Formula  Space group  System  Method  Remark  Result
Cr7MoTa4  P2/m  far pair  HISS  doubtful: it includes the strain energy of another functional's geometry  pair association energy (negative favors association) -0.003 eV
BrCdSbSr  R-3m  neutral cadmium interstitial (Cd_i), 32-atom cell  HSE06+D3(BJ)  -  computed E_gap (HOMO-LUMO) 0.000 eV
cinnabar CdTe  P3_121  phosphorus-for-cadmium substitution (P_Cd), 1 in 12  DFT-PBEsol  doubtful  cell spin magnetic moment 0.333 Bohr magnetons; highest spin magnetic moment among all atomic sites 0.106 Bohr magnetons
ordered Mg0.25Cd0.75S  P-43m  -  PBEsol+D3(BJ)  -  modulus of rigidity (Hill average) 14.81 GPa; E_Hill 41.16 GPa; CdS–MgS mixing energy (F-43m endmembers as reference) 0.212 meV/atom; isotropic Poisson ratio (VRH) 0.390; aggregate compressional wave velocity V_P 4.386 km s⁻¹; transverse sound velocity v_t of the polycrystalline aggregate 1.865 km s⁻¹
CdGa4O7  C2/c  -  DFT-r2SCAN  -  ΔE_f -1.94 eV atom⁻¹
Pt2S3  C2/m  -  r²SCAN+D3(BJ)  -  DOS within ~0.4 eV of E_F 0.223 states/eV per atom
Al2Ga2InSb5  Imm2  -  r²SCAN+D4  doubtful: it includes the strain energy of another functional's geometry  InAl4Sb5–InGa4Sb5 mixing energy (Imm2 endmembers as reference) 3.482 meV/atom
YRhSb  F-43m  (110) surface, 6.9 Å film  DFT-r2SCAN  -  mean nearest-neighbour distance 2.684 angstrom; film thickness measured between the outermost atomic centers 4.628 angstrom; minimum nearest-neighbour distance 2.670 angstrom
HfIr10Ta5  P2/m  -  DFT (LDA)  doubtful: it includes the strain energy of another functional's geometry  Hf3Ir5–Ta3Ir5 mixing energy (Pbam endmembers as reference) 18.39 meV/atom
In2Ga2P3As  Amm2  neutral Ga vacancy (next to 2 As and 2 P), 32-atom cell, from the pure elements  DFT-r2SCAN  -  E_f 4.09 eV
BiNaRbTl  R3m  -  DFT-PBEsol  -  orientationally averaged effective hole mass (harmonic average) 0.369 m₀; modulus of rigidity (Hill average) 7.78 GPa; E_Hill 19.73 GPa; C11 31.14 GPa; C12 14.62 GPa
Sc3MoN4  P2/c  (110) surface, 7.9 Å film  DFT-PBEsol  -  EA 2.43 eV
(10-10) Fe3Hf2Sn surface  P6_3/mmc  8.8 Å film  DFT-r2SCAN  -  magnetic moment 0.91 μ_B/atom
Ir5Sn7  I4mm  indium-for-tin substitution (In_Sn) (site 1 of 3), 1 in 21  DFT-HSE06  -  ΔE_sub 0.40 eV
(110) CPSc3 surface  Cmcm  13.3 Å film  r²SCAN+D3(BJ)  -  computed VBM–CBM gap 0.00 eV
ordered Sc2Se1.5S1.5  C2/m  -  rev-vdW-DF2  -  orientationally averaged effective hole mass (harmonic average) 0.453 m₀
(11-20) MgSn4Te5 surface  R-3m  8.8 Å film  HSE03  -  valence band maximum below the vacuum level 5.01 eV
Mn2Ag2AsS6  C2/m  (110) surface, 10.1 Å film  DFT-HSE06  not the ground state; doubtful  work function φ 5.07 eV
Ge4C  R-3m  -  PET-MAD-S 1.6 (machine-learned potential)  -  volume 18.3 Å³ per atom
Gd3YO6  R-3  Ti substituting for Y (site 2 of 2), 1 in 4  PBEsol+SOC  doubtful  cell spin magnetic moment 82.45 Bohr magnetons; highest spin magnetic moment among all atomic sites 6.716 Bohr magnetons; largest orbital moment magnitude on any atom 0.045 Bohr magnetons
W4Mo5  I4/mmm  Re substituting for W, 1 in 12  DFT-PBEsol  -  ΔE_sub 0.16 eV
Ga2Mg6Pt  P31m  -  HSE12  -  DOS within ~0.4 eV of E_F 0.279 states/eV per atom
(010) InPt2SbSr surface  P2_1/m  4.5 Å film  DFT-r2SCAN  -  E_surf 0.73 J m-2
SrAg3Se3  R-3  -  DFT-r2SCAN  -  cell length a 7.542 angstrom; lattice constant c 21.91 angstrom
AlInMg3O6  R3m  neutral vacant oxygen site (Va_O) (site 6 of 6), 33-atom cell  DFT-HSE06  -  computed widest gap in the density of states around E_F 2.395 eV; computed E_gap (HOMO-LUMO) 2.395 eV
(0001) AsKRb2 surface  P6_3/mmc  10.7 Å film  DFT-PBEsol  doubtful: the gap is so narrow that the bands may be crossed or inverted  computed E_g^dir 0.279 eV
ordered TaW4.5Mo0.5  -  (10-10) thin film, about 8 Å thick ({211} on the underlying cubic axes), with Co for the outermost W  DFT-PBEsol  -  work function φ 4.37 eV
W3MoS5Te3  Pm  neutral S interstitial, 24-atom cell  r²SCAN+rVV10  -  max. displacement of host atoms 1.307 angstrom
AsTe2Tl  R3m  neutral antisite tellurium on the thallium sublattice (Te_Tl), 28-atom cell  DFT-r2SCAN  -  average outward breathing displacement of the defect's nearest neighbours -0.026 angstrom; max. displacement of host atoms 0.274 angstrom
ordered GaAs0.75Sb0.25  Pmm2  neutral vacant gallium site (Va_Ga) (next to 4 As), 32-atom cell  DFT-HSE06  -  computed E_gap (HOMO-LUMO) 0.000 eV
C16Ge2K6N18Pt3  P1  close pair  DSH  -  computed widest gap in the density of states around E_F 6.175 eV; computed E_gap (HOMO-LUMO) 6.175 eV
Ir2LaTi2  I4/mmm  -  BEEF-vdW  -  DOS within ~0.4 eV of E_F 0.916 states/eV per atom